Simulation summary

Task: estimate the RPBE on r²SCAN geometries result for Al_Ti in a-Ti42Si8N50 (mean over sites) (remark: not checked against measurements; a learned potential made the glass).
Answer: substitutional formation energy referenced to bulk Al and bulk Ti 1.11 eV

Q: What does HSE06 on r²SCAN geometries give for a Zn atom (bonded to 4 O at 1.87 to 2.19 Å) in a-In–Ga–Zn–O with cation ratio In:Ga:Zn = 4:1:1 (defect-free, quenched sample 1) (remark: such values missed their lab check; a learned potential made the glass)?
A: The C_Q(⁶⁷Zn) is 29.4 MHz.

Task: estimate the DFT-HSE06 result for N-doped amorphous In-Ga-O (one N_O, In:Ga = 1:2) (at an O site originally bonded to Ga at 1.93 Å, Ga at 1.95 Å, Ga at 1.97 Å, In at 2.15 Å, Fermi level at the conduction band minimum, against ½N2 and ½O2) (remark: a learned potential made the glass; not checked against measurements, and a related check on crystals missed; one site in one model; may include the glass's own relaxation).
Answer: defect formation energy E^f[X^q] for q = -1 3.98 eV

Q: What does rev-vdW-DF2 give for solid Ru(C5Me5)(C5H7N2) (C5H7N2 has SMILES Cc1cc(C)[n-]n1) (molecular crystal, space group P212121, 4 formula units per primitive cell) (remark: this method missed its lab check on differences between like compounds)?
A: The vibrational zero-point energy of the vapour relative to the solid is -5.6 kJ mol⁻¹.

Q: What does RPBE on rescaled r²SCAN geometries give for a freestanding NW (wire axis ∥ [010], D = 0.95 nm) of TiSi2 [Fddd, No. 70] (with a the shortest axis and c the longest, 42 atoms per repeat, as Ti14Si28, 300 K, current along the wire) (remark: not checked against measurements; partly reconstructed from the ideal cut)?
A: The ballistic Landauer conductance is 3.49 G₀, the Sharvin conductance per unit cross section GSh/A is 0.372 ×10¹⁵ S/m², the ballistic conductance per unit area normalised by its bulk value is 0.635 and the electrical conductivity normalized to the bulk value for the same constant relaxation time is 0.228.

Q: What does harmonic transition-state theory on r²SCAN+rVV10//rev-vdW-DF2 give for Al–amidinate bond cleavage in Al(CH3CH(CH2)CH3)(Me-amd)* yielding Al(CH3CH(CH2)CH3)* + Me-amd* on RhAl(110) with Al/Rh termination (Me-amd: N,N'-dimethylacetamidinate) (remark: the same calculation in rev-vdW-DF2 missed its lab check on barriers; DFT didn't follow the whole path)?
A: The log10(kf/s⁻¹) at 200 °C is 7.2, the log10(kf/s⁻¹) at 300 °C is 8.1, the log10(kf/s⁻¹) at 400 °C is 8.8 and the log10 of the reverse reaction rate per site in s⁻¹ at unit coverages and 300 °C is 9.9.

Q: What does B2GP-PLYP-D3(BJ)//ωB97X-D3(BJ) give for the gas-phase ion-pair formation e⁻ + MoCl(NMe2) → MoCl⁺ + NMe2⁻ + e⁻ (remark: not checked against measurements)?
A: The thermochemical threshold Eth(0 K) is 10.72 eV.

Q: What does HSE06 ΔSCF on r²SCAN+rVV10 geometries give for a Cl atom (bonded to Hf; accepting 3 H bonds from O; one of 4 alike) of intact adsorbed HfCl4 on AlN(0001) with three OH and one H2O per four outermost Al atoms, one on each (coverage 1.00 per nm²) (remark: its lab check passed, but had no case like this; the slab has an unscreened polarization field; the surface is metastable, as it has a lower form; the slab's own field lowers the top's lines by roughly 0.55 eV against the substrate's; at best metastable, as a reacted form is lower; a bond of the surface opens)?
A: The Cl 2p3/2 BE (vs. E_vac of the adsorbate-free surface, one-point calibration to experiment) is 202.49 eV.